At the transition-state theory on r2SCAN+rVV10 level, MoCl5 adsorbed on a full inhibitor layer of ethanol (bound by EtOH → C2H5O* + ½ H2; 4.7 per nm²), less one molecule per cell, on bare copper(111) (1.48 nm² supercell, gas pressure 10 Pa) (remark: not checked against measurements; the inhibitors move aside, over an unknown barrier; with estimated vibrations) shows a log₁₀ of the equilibrium fractional surface coverage of the undissociated molecule at 400 °C, reactions excluded of 0.0.

At the CCSD(T)//ωB97X-D3(BJ) level, the gas-phase dissociative electron attachment e⁻ + ScH2(OH) → ScH(OH)⁻ + H (remark: not checked against measurements; spin-contaminated) shows a thermodynamic energy threshold E<sub>thr</sub> at 0 K of 2.39 eV.

According to r2SCAN+rVV10, wurtzite-type Al<sub>0.67</sub>Sc<sub>0.33</sub>N with yttrium substituted on 8.33% of the cation sites ((0001) film, biaxial strain ε = +3%, one quasi-random cation arrangement in an Al<sub>28</sub>Sc<sub>16</sub>Y<sub>4</sub>N<sub>48</sub> cell) has an average effective coordination number of Al of 3.9, a mean bond distance of Al to its bonded neighbours of 1.935 Å, an average effective coordination number of Sc of 4.2, a mean bond distance of Sc to its bonded neighbours of 2.120 Å, an average effective coordination number of Y of 4.4 and a mean bond distance of Y to its bonded neighbours of 2.252 Å.

According to ωB97M(2)//PBE0-D3(BJ), the gas-phase reaction Al(CH3CH(CH2)CH3)2(CH3O) → Al(CH3O) + CH3CH(CH3)CH2CH2CH(CH3)CH3 (remark: not checked against measurements) has a 298 K enthalpy of reaction of 71.6 kJ mol⁻¹.

According to HSE06 hybrid DFT, one W adatom on the Se-terminated face of free-standing Janus WSSe monolayer (2H phase) (remark: the same atoms are lower as another defect; not checked against measurements) has an E^f[D^0] with bcc W as the W reservoir of 7.12 eV.

At the ωB97M-V//PBE0-D3(BJ) level, the gas-phase reaction Al(CH3CH(CH2)CH3)2(MeCp) → Al(MeCp) + CH3CH(CH3)CH2CH2CH(CH3)CH3 (remark: not checked against measurements) shows a 298 K enthalpy of reaction of 32.5 kJ mol⁻¹.

At the r2SCAN meta-GGA level, an O atom (bonded to 4 In; 3.89 Å from the defect) at an O vacancy (charge +2; the missing O was bonded to 3 In; nearest metals In at 2.5 Å, In at 2.7 Å, In at 2.8 Å, In at 2.9 Å and In at 3.6 Å) in amorphous form of In<sub>2</sub>O<sub>3</sub> (remark: such values missed their lab check; a learned potential made the glass; the sign means little, as η is near 1) shows a C_Q (e²qQ/h) of ¹⁷O of -1.68 MHz and an EFG tensor asymmetry of 0.95.

At the RPBE//rev-vdW-DF2 level, CH2CH(O)CHCH adsorbed on Ir(111) (remark: the same calculation in rev-vdW-DF2 missed its lab check) shows a ΔE<sub>form</sub> with CH<sub>4</sub>, H<sub>2</sub>O and H<sub>2</sub> gases as the energy reference of 5.77 eV.

According to ωB97M-V//PBE0-D3(BJ), the gas-phase reaction Bi(NMe2)3 + H2O → Bi(NMe2)2(OH) + HNMe2 (remark: not checked against measurements) has a molar enthalpy of reaction, Δ_rH_m, at 298 K of -27.9 kJ mol⁻¹, a ΔG<sub>rxn</sub> at 298 K and 1 bar of -38 kJ mol⁻¹, a ΔG<sub>rxn</sub> at 500 K and 1 bar of -45 kJ mol⁻¹ and a ΔG<sub>rxn</sub> at 700 K and 1 bar of -53 kJ mol⁻¹.

At the harmonic transition-state theory on rev-vdW-DF2 level, the surface reaction SiF* + H* → HF* + Si* on the Si-terminated tetragonal WSi<sub>2</sub>(112) surface (remark: this method missed its lab check on barriers) shows a log10 of the reverse rate coefficient in s⁻¹ per surface site at 300 °C, for unit coverages of the reacting species of 7.8.

At the RPBE//r2SCAN+rVV10 level, the reaction SiH2Cl2 → SiH2Cl* + Cl* (dissociative adsorption) on adsorbate-free Rh(111) (cell cross-section 0.99 nm² parallel to the surface) (remark: not checked against measurements; its electronic state is in doubt; other bonds change too; r2SCAN+rVV10's magnetism here may be an artefact) shows a reaction energy relative to the separated reactants of -1.29 eV.

According to r2SCAN+rVV10//rev-vdW-DF2, adsorbed AlCl3 on NiAl(110) (mixed Al/Ni termination, Al precoverage 12.8 nm⁻²) (cell cross-section 0.94 nm^2) (remark: the same calculation in rev-vdW-DF2 missed its lab check on clean surfaces) has an adsorption energy (negative values indicate binding) of -1.65 eV and an adsorption energy relative to that on the clean surface (positive = destabilized) of 0.18 eV.

At the r2SCAN-D4//ωB97X-D3(BJ) level, O⁻ formation from gaseous CrO<sub>2</sub>F by electron-induced ion-pair dissociation, leaving CrOF⁺ (remark: not checked against measurements) shows a thermodynamic energy threshold E<sub>thr</sub> at 0 K of 13.02 eV.

At the DD-RSH-CAM level, Fe<sub>Ga</sub> in α-gallium sesquioxide (R-3c, No. 167) shows a shortest Fe–O separation, defect charge +3 of 1.92 Å, a Fe displacement from the ideal lattice site, charge state +3 of 0.22 Å, a shortest Fe–O separation, defect charge +2 of 1.92 Å, a Fe displacement from the ideal lattice site, charge state +2 of 0.22 Å, a shortest Fe–O separation, defect charge +1 of 1.93 Å and a Fe displacement from the ideal lattice site, charge state +1 of 0.14 Å.

According to r2SCAN-D4//PBE0-D3(BJ), the gas-phase reaction Te(OiPr)2 → Te(OH)(OiPr) + propene (remark: not checked against measurements) has a molar enthalpy of reaction, Δ_rH_m, at 298 K of 73.4 kJ mol⁻¹.

At the r2SCAN ΔSCF on r2SCAN+rVV10 geometries level, a Hf atom (in C6H18HfN3; bonded to 3 N, and to 2 O of the surface) of the adsorbed product of the step O-H* + HfCp(NMe2)3 → O-Hf(NMe2)3* + CpH on hydroxylated m-HfO<sub>2</sub>(-111) with terminal and bridging OH coverages of 2.3 and 2.3 nm⁻² (surface coverage 0.76 nm⁻²) (remark: not checked against measurements; the product may have lower forms; less sure for a transition metal in a compound) shows a Hf 4f7/2 binding energy shift with respect to Hf coordinated by 3 N and 5 C in gas-phase CpHf(NMe2)3 of 0.16 eV, an initial-state part of the Hf 4f7/2 shift (relative to Hf bonded to 3 N and 5 C in gaseous HfCp(NMe2)3) of 0.90 eV and a final-state (screening) part of the Hf 4f7/2 shift (relative to Hf bonded to 3 N and 5 C in gaseous HfCp(NMe2)3) of -0.74 eV.

According to HSE06 hybrid DFT, wurtzite-type Al<sub>0.75</sub>Sc<sub>0.25</sub>N with lutetium substituted on 2.08% of the cation sites (relaxed lattice parameters and positions (zero stress), one Al<sub>35</sub>Sc<sub>12</sub>LuN<sub>48</sub> SQS, no configurational averaging) has a c-axis longitudinal speed of sound under open-circuit conditions of 9.04 km s⁻¹.

According to r2SCAN meta-GGA, interstitial Mn in amorphous SiO<sub>2</sub> (q = +1 e, averaged over the simulation cells) (remark: a learned potential made the glass) has a Bader charge of Mn at the migration saddle point of 0.97 e, a total magnetic moment at the transition state of migration of 6 Bohr magnetons, a nearest-neighbor distance of Mn at the transition state of migration of 2.30 Å and an E<sub>strain</sub> of the glass (transition state of migration) of 0.52 eV.

At the r2SCAN+rVV10 level, an m-Hf<sub>0.5</sub>Zr<sub>0.5</sub>O<sub>2</sub> (-111) slab in vacuum (P21/c, 6 cation layers) (Hf and Zr in alternate planes, bare, doped with 2 La for Hf and 1 O vacancy per 44 Å² cell, dopants in the middle layers) (remark: not checked against measurements) shows a La dissolution energy from hexagonal-phase La<sub>2</sub>O<sub>3</sub>, with monoclinic HfO<sub>2</sub> as by-product of 0.991 eV per La and an absolute change in vacuum-level offset upon doping of 0.32 eV.

At the B3LYP-D4/C-PCM level, F⁻-induced Si–Si bond scission in the silicon model cluster Si(OH)<sub>3</sub>–SiH<sub>2</sub>OH in water (with 3 extra explicit water molecules and 1 M etchant, via an associative route) (remark: this method missed its lab check; a lower path may exist) shows a G(top) − G(bottom) at 25 °C for the two points that set the ωB97M-V barrier of 76.1 kJ mol⁻¹.

According to transition-state theory on HSE06-D3(BJ)//r2SCAN+rVV10, the etch step (*Si)2(*SiH)SnF + HF(g) + H2O(g) → (*Si)(*SiH)SnF2 + *SiH + H2O(g) (HF breaking the Sn-Si back bond, with H2O as the proton's relay; Sn in place of the reacting Si atom) on Si(100)-(2×1) passivated with one H per dimer atom (two per dimer) (simulation cell with a 1.18 nm² cross-section parallel to the surface) (remark: r2SCAN+rVV10 missed its lab check on barriers) has a log10 of the rate constant (s⁻¹) from the adsorbed state at 25 °C of -16.1, a log10 of the rate constant (s⁻¹) from the adsorbed state at 250 °C of -4.1 and a log10 of the rate constant (s⁻¹) from the adsorbed state at 600 °C of 2.3.

According to r2SCAN meta-GGA, an In atom (with a share of the trapped electrons; neighbours O at 2.08, 2.12 and 2.15 Å; nearest metal In at 2.96 Å; 5.43 Å from the defect) at interstitial H (charge -1; as a hydroxyl; nearest metals Ga at 2.5 Å, In at 2.6 Å, Zn at 2.8 Å, In at 3.0 Å and In at 3.1 Å) in amorphous InGaZnO4 of low density (5.24 g/cm³) (remark: not checked against measurements; a learned potential made the glass; metals trap two of the electrons, and in HSE06 such forms are almost never as stable as charge +1; without the cell's charged background, about 0.2 eV higher per unit of positive charge; with the core hole its sign may differ) has an initial-state indium 1s core-electron binding energy minus its mean value in the film without defects of 0.01 eV and an In 1s BE shift (initial state only, same atom, defective minus pristine) of -0.35 eV.

According to HSE06 on r2SCAN geometries, a Zn atom (bonded to 5 O; 3.89 Å from the defect) at an O vacancy holding two H (charge 0; as two H on metals; the missing O was bonded to 3 In; nearest metals In at 2.0 Å, In at 2.2 Å, In at 2.3 Å, Ga at 3.0 Å and Zn at 3.1 Å) in amorphous multicomponent oxide with In, Ga and Zn cations in a mole ratio of 4:2:3 (remark: such values missed their lab check; a learned potential made the glass) has an electric quadrupole interaction constant C_Q(⁶⁷Zn) of -14.7 MHz.

At the PBEsol + non-self-consistent spin-orbit coupling on rescaled r2SCAN geometries level, a free-standing (110) slab, 1.89 nm thick, of rhodium aluminide (Pm-3m, No. 221) (9-monolayer film, J ∥ [1-10], 300 K) (remark: not checked against measurements) shows a ballistic conductance per unit width of 7.95 G₀/nm, a ballistic conductance per unit cross-sectional area of 0.326 ×10¹⁵ S/m², a bulk-normalized ballistic conductance per area of 0.773 and a conductivity normalised by its bulk value at the same constant τ of 0.640.

According to r2SCAN meta-GGA, 1/3[11-20](0001) slip in hafnium diboride (P6/mmm, No. 191) (interplanar spacing 1.74 Å at the slip plane) (remark: not checked against measurements) has an unstable stacking fault energy γ<sub>usf</sub> with relaxation only normal to the slip plane of 3596 mJ/m², a position of the unstable stacking fault as a fraction of the slip vector (normal relaxation only) of 0.5 and a τ<sub>max</sub> (relaxed only along the normal) of 40.74 GPa.

At the RPBE level, a single Cu adatom on O-covered Ru(0001) (θ_O = 0.25 ML) (remark: not checked against measurements; the added element's arrangement is assumed) shows a ΔE<sub>hop</sub>, easy direction of 0.291 eV.

According to r2SCAN-D4//ωB97X-D3(BJ), gaseous Cu(OH)(Me-amd) (name: (N,N'-dimethylacetamidinato)(hydroxo)copper) (remark: not checked against measurements; the double hybrid and the other functionals disagree) has an EA_v of 0.83 eV and an adiabatic electron affinity (rearranged anion) of 1.91 eV.

At the transition-state theory on r2SCAN+rVV10 level, the reaction Si-O + HF → Si-F + H-O of one molecule with one Si-O bond in amorphous Si<sub>36</sub>O<sub>75</sub>H<sub>6</sub> cell representing SiO<sub>2</sub> with one OH per six silicon atoms (representative scissile bond of 1.62 Å, attacked Si center 4-fold coordinated by O, departing O 2-fold by Si with a bond angle of 131°) (remark: not checked against measurements; the glass is a bond-switching model; may be several orders of magnitude too high; the attacked bond doesn't fully break; no tunnelling or back reaction) shows a log10 of the reaction rate constant k in s⁻¹ at 25 °C, starting from the molecular precursor state beside the bond of 1.8 and a lg r at 25 °C (reaction frequency r per bond in s⁻¹, gas uptake equilibrated at 1 bar) of -9.5.

According to r2SCAN ΔSCF, a Hf atom (bonded to 5 O at 2.00 to 2.14 Å and 1 F at 2.06 Å; bonded to the added F; 3.1 Å into the amorphous HfO2 from the electrode's outer plane) at interstitial F (2.5 Å into the amorphous HfO2 from the electrode's outer plane) in a stack of TiN(001)/a-HfO<sub>2</sub>/TiN(001) MIM structure with 5.2 added oxygen atoms per nm² (remark: atoms' shifts narrowly missed their lab check; one small model of the interface; the stack has a lower, rebuilt form; includes a wider rearrangement of the stack; atoms move off their sites; the oxide's binding energies are probably too high) has a Hf 4f XPS binding energy difference (solid vs. Fermi level minus gas-phase HfF<sub>4</sub> vs. vacuum level) of -8.90 eV.

According to a collision-limit estimate on CCSD(T)//PBE0-D3(BJ), the gas-phase reaction NbF4(NHMe) → NbF4 + NHMe (remark: not checked against measurements) has a log₁₀ of the upper-bound high-pressure-limit rate coefficient in s⁻¹ at 200 °C of -17.2, a log₁₀ of the upper-bound high-pressure-limit rate coefficient in s⁻¹ at 300 °C of -10.9 and a log₁₀ of the upper-bound high-pressure-limit rate coefficient in s⁻¹ at 400 °C of -6.4.

At the r2SCAN meta-GGA level, wurtzite AlN alloyed with Zn and Si at 8.33% and 8.33% of the cation sites, respectively (relaxed lattice parameters and positions (zero stress), one Al<sub>40</sub>Zn<sub>4</sub>Si<sub>4</sub>N<sub>48</sub> SQS, no configurational averaging) shows a κ<sub>⊥</sub> (static, perpendicular to c, fixed strain) of 8.16 and a static dielectric constant parallel to c at constant strain, ε<sub>∥</sub>^S of 9.57.

At the r2SCAN+rVV10 level, the reaction Si-O + HF → Si-F + H-O of one molecule with one Si-O bond in porous organosilicate glass (SiCOH) with two methyl groups to three Si (modelled as Si27C18O45H54) (at one 1.63 Å bond picked as typical, with the attacked Si bonded to 3 O and 1 C, and the leaving O to 2 Si at an angle of 133° to the bond, before the molecule comes) (remark: the glass is a bond-switching model) shows a net Bader charge of the silicon atom under attack of 3.15 e and a q<sub>Bader</sub>(leaving O) of -1.64 e.